According to r2SCAN+rVV10, a C atom (in C12H29N3Ta; bonded to 2 H, N and C; one of 4 alike) of the adsorbed product of the step O-H* + Ta(NtBu)(NEt2)3 → O-Ta(NtBu)(NEt2)2* + HNEt2 on amorphous HfO₂ with a surface OH density of 6.7 nm⁻² (coverage 0.84 per nm²) (remark: one small patch, and a learned potential made the glass; the product may have lower forms) has a shortest C–H bond of 1.10 Å, a longest C-H bond distance of 1.11 Å, a length of the C–N bond of 1.45 Å, an interatomic distance between bonded C atoms of 1.51 Å and a height h above the top non-H atom of the adsorbate-free slab of 1.7 Å.
According to r2SCAN+rVV10, a C atom (in a molecule with no bond to the surface; bonded to 2 H, C and Si) of intact adsorbed Si(nPr)(OMe)3 on α-cristobalite SiO2(101) with 2.4 OSiMe3 and 2.4 OH per nm² (coverage 0.61 per nm²) (remark: one of several forms of this termination) has a shortest C–H bond of 1.09 Å, a longest C-H bond distance of 1.10 Å, an interatomic distance between bonded C atoms of 1.53 Å, a length of the C–Si bond of 1.85 Å and a height h above the top non-H atom of the adsorbate-free slab of 1.6 Å.
At the r2SCAN+rVV10 level, a C atom (bonded to 3 H and N; C-N 1.47 Å; one of 3 alike) of intact adsorbed Hf(NEtMe)4 on Ru(0001), with a quarter layer of O in hcp hollows (2×2) (coverage 0.57 per nm²) shows a shortest C–H bond of 1.09 Å, a longest C-H bond distance of 1.10 Å and a height h above the top non-H atom of the adsorbate-free slab of 1.8 Å.
According to r2SCAN+rVV10, a C atom (in C2H6N; bonded to 3 H and N; C-N 1.43 Å) of the adsorbed product of the step Hf(NMe2)3* → Hf(NMe2)2* + NMe2* (earlier: Hf(NMe2)4 dissociates at its bond to NMe2) on ZrO₂(1̄11) (monoclinic, clean surface) (coverage 0.75 per nm²) (remark: the product may have lower forms) has a shortest C–H bond of 1.10 Å, a longest C-H bond distance of 1.12 Å and a height h above the top non-H atom of the adsorbate-free slab of 1.8 Å.
At the r2SCAN+rVV10 level, a C atom (bonded to 2 H, N and C; C-N 1.49 Å, C-C 1.52 Å; one of 2 alike) of intact adsorbed Zr(NEtMe)4 on clean (100) surface of silicon with p(2×2) ordering of buckled dimers (coverage 0.42 per nm²) (remark: partly dissociated, with a bond stretched by over 18%) shows a shortest C–H bond of 1.09 Å, a longest C-H bond distance of 1.10 Å and a height h above the top non-H atom of the adsorbate-free slab of 1.4 Å.
According to r2SCAN+rVV10, a C atom (in C2H6AlO; bonded to 3 H and C) of the adsorbed product of the step O-AlEt2* + H2O → O-AlEt(OH)* + C2H6 (earlier: AlEt3 monomer binds at O-H and loses Et as C2H6) on amorphous InGaZnO₄ with a surface OH density of 6.9 nm⁻² (coverage 0.86 per nm²) (remark: one small patch, and a learned potential made the glass; the surface is metastable, as it has a lower form; the product may have lower forms) has a shortest C–H bond of 1.09 Å, a longest C-H bond distance of 1.10 Å, an interatomic distance between bonded C atoms of 1.54 Å and a height h above the top non-H atom of the adsorbate-free slab of 2.0 Å.